DFT results

Zr6SnBi2 intermetallic (space group P-62m), (10-10) facet, d_slab = 6.7 Å; SOGGA (remark: doubtful: it includes the strain energy of another functional's geometry); specific surface energy 1.53 J m⁻²
MnIr3Al2 intermetallic (space group P-3m1), (10-10) facet, d_slab = 11.0 Å; optB88-vdW (remark: doubtful: it includes the strain energy of another functional's geometry); specific surface energy 2.60 J m⁻²
tantalum selenide (TaSe4) (space group P4/mcc), (110) facet, d_slab = 16.7 Å; MACE-MPA-0 (machine-learned potential); specific surface energy 0.07 J m⁻²
zirconium titanium platinum silicide (ZrTi2Pt3Si3) (space group P3m1), (11-20) facet, d_slab = 6.3 Å; TM (remark: doubtful: it includes the strain energy of another functional's geometry); specific surface energy 2.35 J m⁻²
Cu2In2Sb (space group C2/m), (100) surface, 12.8 Å film; HSE (remark: doubtful: it includes the strain energy of another functional's geometry); specific surface energy 0.48 J m⁻²
lanthanum nickel germanide (LaNiGe) (space group P6_3/mmc), (11-20) facet, d_slab = 8.2 Å; r2SCAN+rVV10; specific surface energy 1.55 J m⁻²
CoNiCu4 (space group P3m1), (11-20) surface, 5.0 Å film; HSE (remark: doubtful: it includes the strain energy of another functional's geometry); specific surface energy 1.57 J m⁻²
TiTaO4 (space group P21/c), (010) surface, 9.4 Å film; MACE-MPA-0 (machine-learned potential); specific surface energy 0.75 J m⁻²
hafnium niobium aluminum carbide (Hf3NbAl2C2) (space group P3m1), (11-20) facet, d_slab = 8.0 Å; HSE (remark: doubtful: it includes the strain energy of another functional's geometry); specific surface energy 2.53 J m⁻²
KGeF2Cl (space group P21/m), (010) surface, 11.7 Å film; HSE; specific surface energy 0.10 J m⁻²
copper silicide (Cu3Si) (space group Pm-3m), (111) facet, d_slab = 4.2 Å; r²SCAN; specific surface energy 1.17 J m⁻²
WMo2Cr intermetallic (space group P4/mmm), (110) facet, d_slab = 6.5 Å; SevenNet-0 (machine-learned potential); specific surface energy 3.10 J m⁻²
Ir7Rh3 intermetallic (space group C2/m), (110) facet, d_slab = 11.0 Å; HSE (remark: doubtful: it includes the strain energy of another functional's geometry); specific surface energy 3.25 J m⁻²
mercury zinc telluride (HgZn2Te3) (space group I-4m2), (100) facet, d_slab = 8.8 Å; GGA-PBEsol; specific surface energy 0.27 J m⁻²
silver mercury iodide (Ag2HgI4) (space group I-42m), (101) facet, d_slab = 11.3 Å; r2SCAN+SOC (remark: doubtful: it includes the strain energy of another functional's geometry); specific surface energy 0.10 J m⁻²
copper germanide (Cu5Ge) (space group C2/m), (100) facet, d_slab = 3.8 Å; HSE (remark: doubtful: it includes the strain energy of another functional's geometry); specific surface energy 1.40 J m⁻²
HfZrPd4In2 (space group P-6m2), (11-20) surface, 8.9 Å film; HSE (remark: doubtful: it includes the strain energy of another functional's geometry); specific surface energy 1.51 J m⁻²
Ti3In intermetallic (space group Fm-3m), (110) facet, d_slab = 9.3 Å; GGA-PBEsol (remark: doubtful: the cells may differ in a second way, such as a distortion that only some of them made, so their differences needn't come from the stated change); specific surface energy 1.54 J m⁻²
francium thallium rhodium fluoride (Fr2TlRhF6) (space group Fm-3m), (110) facet, d_slab = 6.5 Å; PET-MAD-S 1.6 (machine-learned potential); specific surface energy 0.30 J m⁻²
In2GaP2As (space group I-4m2), (100) facet, d_slab = 8.2 Å; HSEsol (remark: doubtful: it includes the strain energy of another functional's geometry); specific surface energy 0.71 J m⁻²
Pd2AuAg2In2 (space group C2/m), (100) surface, 13.7 Å film; GGA-PBEsol; specific surface energy 1.13 J m⁻²
Na6CdGe2 (space group C2/m), (010) surface, 10.4 Å film; r²SCAN; specific surface energy 0.45 J m⁻²
NbRh3 (space group Pm-3m), (311) surface, 3.5 Å film; r2SCAN+rVV10; specific surface energy 3.20 J m⁻²
BaSrAl2 (space group Cmcm), (110) surface, 8.8 Å film; MS1 (remark: doubtful: it includes the strain energy of another functional's geometry); specific surface energy 0.64 J m⁻²